Crystal	Symmetry	Method	Result
monoclinic Ba2CeAg2S5	C2/m, #12	AMSET (on HSE06's bands)	electron mobility in the photodiode 0.7 cm2/V·s; hole drift mobility in the photodiode 16.0 cm2/V·s
rhombohedral BaSn3O4	R3m, #160	r²SCAN	net magnetization 0.00 μB per atom